{"formula": "tetragonal AlGaAuNiTh", "sg": "P4/nmm", "xc": "r²SCAN", "rigidity modulus [GPa]": 42, "Young's modulus [GPa]": 115}
{"formula": "monoclinic Nb6O (101)", "sg": "C2/m", "xc": "r²SCAN", "γ_surf [J m⁻²]": 2.51}
{"formula": "trigonal Al6TlZr6C9Sb2", "sg": "P-3m1", "xc": "r2SCAN+rVV10", "net spin moment [Bohr magnetons per atom]": 0.00}
{"formula": "trigonal Ga9Sb7Se9", "sg": "P3", "xc": "r2SCAN+D4", "crystallographic density D_x [g/cc]": 4.91, "energy relative to competing phases [meV atom⁻¹]": 41}
{"formula": "trigonal ZnGe2I6", "sg": "P-3m1", "xc": "HSE", "computed energy band gap [eV]": 2.27}
{"formula": "orthorhombic GaMg2NaTe4 (110)", "sg": "Pmn21", "xc": "r2SCAN+rVV10", "γ_surf [J m⁻²]": 0.37}
{"formula": "orthorhombic InSc2O", "sg": "Cmcm", "xc": "r²SCAN", "net spin moment [Bohr magnetons per atom]": 0.00}
{"formula": "orthorhombic Co2Ge3TaO12", "sg": "Cmm2", "xc": "r2SCAN+U", "bulk modulus B [GPa]": 234}